DFT results

Crystal & Case & Theory & Remark & Result \\
\hline
a-In–Ga–Zn–O with cation ratio In:Ga:Zn = 1:3:2 & In atom (neighbours O at 2.05, 2.12, 2.13, 2.17 and 2.29 Å; nearest metal Ga at 3.06 Å; 5.7 Å from the defect) at an O vacancy (charge +1; the missing O was bonded to 2 Ga and 2 Zn; nearest metals Zn at 1.4 Å, Ga at 1.8 Å, Zn at 2.3 Å, Ga at 2.3 Å and Ga at 3.4 Å) & LAK on r²SCAN geometries & a learned potential made the glass; this form is never the stable one in HSE06 & N_s↑ − N_s↓ in the atom's PAW sphere 0.001 electrons; atomic p spin population (PAW sphere) 0.000 electrons; n_d↑ − n_d↓ in the atom's PAW sphere 0.000 electrons \\
a-In–Ga–Zn–O with cation ratio In:Ga:Zn = 1:3:6 & O atom (neighbours Ga at 1.86 Å (which has 4 O), Zn at 1.95 Å (4 O), Zn at 2.06 Å (4 O), Zn at 2.25 Å (5 O); 2.39 Å from the defect) at interstitial H (charge 0; as H on metal; nearest metals Zn at 1.8 Å, Ga at 2.8 Å, Zn at 2.9 Å, Zn at 3.0 Å and Zn at 3.2 Å) & HSE06 on r²SCAN geometries & a learned potential made the glass; the structure isn't a minimum in HSE06; this form is never the stable one in HSE06 & N_s↑ − N_s↓ in the atom's PAW sphere 0.002 electrons; atomic p spin population (PAW sphere) 0.048 electrons \\
a-In–Ga–Zn–O with cation ratio In:Ga:Zn = 3:1:1 & O atom (neighbours Zn at 2.10 Å (which has 4 O), In at 2.11 Å (6 O), In at 2.11 Å (5 O); 2.42 Å from the defect) at interstitial H (charge 0; as H on metal; nearest metals Zn at 1.7 Å, Zn at 2.0 Å, In at 2.9 Å, In at 3.0 Å and In at 3.2 Å) & HSE06 on r²SCAN geometries & a learned potential made the glass; the structure isn't a minimum in HSE06; this form is never the stable one in HSE06 & N_s↑ − N_s↓ in the atom's PAW sphere 0.005 electrons; atomic p spin population (PAW sphere) 0.132 electrons \\
amorphous Ga-Zn mixed oxide with a molar Ga-to-Zn ratio of 1:5 & H atom (neighbours Ga at 1.60 Å (which has 3 O), Zn at 2.14 Å (4 O), Zn at 2.25 Å (3 O); nearest O at 2.59 and 2.68 Å) at an O vacancy holding one H (charge 0; as H on metal; the missing O was bonded to 1 Ga and 3 Zn; nearest metals Ga at 1.7 Å, Zn at 2.2 Å, Zn at 2.3 Å, Zn at 2.7 Å and Zn at 3.3 Å) & LAK on r²SCAN geometries & a learned potential made the glass; it may ionize in a larger cell; this form is never the stable one in HSE06 & N_s↑ − N_s↓ in the atom's PAW sphere 0.002 electrons \\
amorphous Ga-Zn oxide (Ga:Zn = 1:2) & O atom (neighbours Ga at 1.81 Å (which has 4 O), Ga at 1.88 Å (3 O), Zn at 1.93 Å (4 O); 2.65 Å from the defect) at an O vacancy (charge +1; the missing O was bonded to 2 Ga and 2 Zn; nearest metals Ga at 1.7 Å, Zn at 2.4 Å, Zn at 2.7 Å, Ga at 2.9 Å and Zn at 3.3 Å) & HSE06 on r²SCAN geometries & a learned potential made the glass; it may ionize in a larger cell; this form is never the stable one in HSE06 & N_s↑ − N_s↓ in the atom's PAW sphere 0.009 electrons; atomic p spin population (PAW sphere) 0.058 electrons \\
amorphous In-Zn mixed oxide with a molar In-to-Zn ratio of 2:1 & In atom (neighbours O at 2.12, 2.14, 2.15, 2.32, 2.40 and 2.45 Å; nearest metal Zn at 2.94 Å; 4.39 Å from the defect) at an O vacancy (charge +1; the missing O was bonded to 3 In; nearest metals In at 2.0 Å, In at 2.1 Å, In at 2.9 Å, In at 3.2 Å and In at 3.7 Å) & r2SCAN meta-GGA & a learned potential made the glass; it may ionize in a larger cell; this form is never the stable one in HSE06 & N_s↑ − N_s↓ in the atom's PAW sphere 0.005 electrons; atomic p spin population (PAW sphere) 0.001 electrons; n_d↑ − n_d↓ in the atom's PAW sphere 0.000 electrons \\
a-In–Ga–Zn–O with cation ratio In:Ga:Zn = 1:2:1 & In atom (neighbours O at 2.09, 2.09, 2.11, 2.19 and 2.24 Å; nearest metal Zn at 3.09 Å; 2.74 Å from the defect) at interstitial H (charge 0; as unbonded H; nearest metals Zn at 2.3 Å, Ga at 2.5 Å, Zn at 2.7 Å, Ga at 2.7 Å and In at 2.7 Å) & HSE06 on r²SCAN geometries & a learned potential made the glass; this form is never the stable one in HSE06 & N_s↑ − N_s↓ in the atom's PAW sphere -0.003 electrons; atomic p spin population (PAW sphere) -0.002 electrons; n_d↑ − n_d↓ in the atom's PAW sphere 0.000 electrons \\
low-density amorphous InGaZnO4 (5.24 g/cm³) & O atom (neighbours Ga at 1.84 Å (which has 4 O), Zn at 1.86 Å (3 O), In at 2.17 Å (4 O); 2.33 Å from the defect) at an O vacancy (charge +1; the missing O was bonded to 1 In and 3 Zn; nearest metals In at 1.9 Å, Zn at 2.3 Å, Zn at 2.3 Å, Zn at 2.5 Å and Ga at 3.8 Å) & HSE06 on r²SCAN geometries & a learned potential made the glass; this form is never the stable one in HSE06 & N_s↑ − N_s↓ in the atom's PAW sphere 0.010 electrons; atomic p spin population (PAW sphere) 0.049 electrons \\
amorphous In-Ga mixed oxide with a molar In-to-Ga ratio of 1:2 & O atom (neighbours Ga at 1.94 Å (which has 6 O), Ga at 1.98 Å (5 O), Ga at 2.12 Å (4 O), In at 2.20 Å (6 O); 3.1 Å from the defect) at an O vacancy (charge +1; the missing O was bonded to 2 In and 1 Ga; nearest metals Ga at 1.9 Å, In at 2.7 Å, Ga at 3.0 Å, Ga at 3.2 Å and In at 3.2 Å) & r2SCAN meta-GGA & a learned potential made the glass; it may ionize in a larger cell; this form is never the stable one in HSE06 & N_s↑ − N_s↓ in the atom's PAW sphere 0.007 electrons; atomic p spin population (PAW sphere) 0.050 electrons \\
a-In–Ga–Zn–O with cation ratio In:Ga:Zn = 2:3:1 & H atom (no metal; nearest O at 2.39 and 2.41 Å; H at 0.748 Å) at an O vacancy holding two H (charge +1; as H2; the missing O was bonded to 1 In, 2 Ga and 1 Zn; nearest metals Ga at 2.1 Å, Ga at 2.3 Å, In at 2.4 Å, Zn at 2.8 Å and Ga at 3.4 Å) & LAK on r²SCAN geometries & a learned potential made the glass; this form is never the stable one in HSE06 & N_s↑ − N_s↓ in the atom's PAW sphere 0.004 electrons \\
amorphous In-Zn mixed oxide with a molar In-to-Zn ratio of 5:1 & O atom (neighbours In at 2.15 Å (which has 6 O), In at 2.18 Å (5 O), In at 2.20 Å (4 O), In at 2.56 Å (6 O); 3.33 Å from the defect) at an O vacancy (charge +1; the missing O was bonded to 3 In; nearest metals In at 2.1 Å, In at 2.5 Å, In at 2.6 Å, In at 3.1 Å and In at 3.3 Å) & r2SCAN meta-GGA & a learned potential made the glass; it may ionize in a larger cell; this form is never the stable one in HSE06 & N_s↑ − N_s↓ in the atom's PAW sphere 0.008 electrons; atomic p spin population (PAW sphere) 0.049 electrons \\
a-In–Ga–Zn–O with cation ratio In:Ga:Zn = 1:1:2 & O atom (neighbours Zn at 1.95 Å (which has 4 O), Zn at 1.98 Å (4 O), Zn at 1.98 Å (4 O), In at 2.24 Å (4 O); 3.75 Å from the defect) at an O vacancy (charge +1; the missing O was bonded to 2 In and 1 Ga; nearest metals In at 2.1 Å, Ga at 2.5 Å, In at 2.6 Å, Zn at 3.1 Å and In at 4.0 Å) & LAK on r²SCAN geometries & a learned potential made the glass; this form is never the stable one in HSE06 & N_s↑ − N_s↓ in the atom's PAW sphere 0.007 electrons; atomic p spin population (PAW sphere) 0.071 electrons \\